DFT results

## Al1 Co1 Cs4 Fe4 Ge6 O24 (P1̄, triclinic)
r2SCAN+U results
density: 3.94 g/cm³
energy above competing phases: 55 meV/atom

## Rh4InSn3 (R3)
r²SCAN results
density: 10.71 g/cm³
energy above competing phases: 42 meV/atom
cohesive energy: 4.70 eV/atom
states at Fermi level: 0.67 per eV per atom

## Ca1 Te3 Tl4 (I4/mcm, tetragonal)
r2SCAN+rVV10 results
calculated band gap: 0.4 eV

## Cu1 Ga2 O6 P1 (C2, monoclinic), (201̄) surface
r²SCAN results
surface energy: 0.8 J/m2

## CePmN2 (Fd-3m)
r²SCAN results
remark: 4f moments left out; the magnetic order is undecided
largest atomic moment: 0.47 μB
magnetisation: 0.10 T
size of the spin polarisation at Fermi level: 62 %
lead of parallel spins over the best other order: 4 meV per magnetic atom

## PbMoO4 (I41/amd)
r2SCAN0 results
formation energy: -1.8 eV/atom
experimental value: PbMoO4 (wulfenite, I41/a): formation enthalpy = -1051.9 kJ/mol (298.15 K)

## C1 Ta1 W1 (P4/nmm, tetragonal)
r²SCAN results
volume: 13 Å³/atom

## C1 Ti1 V1 (R3̄m, rhombohedral), H interstitial (Hᵢ)
r²SCAN results
binding energy of one added H atom: 0.75 eV
volume that one added H atom takes up: 0.0 Å³
change of the cell's net moment with one H atom added: 0.00 μB